r2SCAN with half a core hole predicts that an O atom (neighbours Ga at 1.83 Å (which has 4 O), Zn at 1.92 Å (4 O), Zn at 1.93 Å (4 O)) in non-crystalline InGaZnO$_4$ formed by cooling at 3 kelvin per picosecond (sample 1, generated by quenching, no defect introduced, smeared by 1 eV, energy axis anchored to the peak position measured for ZnO) (remark: such values missed their lab check; a learned potential made the glass) has an onset of the O K-edge absorption (where the cross-section reaches 0.25 Mb) of 532.69 eV, a centroid of the O K-edge absorption (over 528 to 548 eV) of 538.90 eV, a peak energy of the O K-edge absorption (1st of 2 peaks) of 536.7 eV and a peak energy of the O K-edge absorption (2nd of 2 peaks) of 546.4 eV.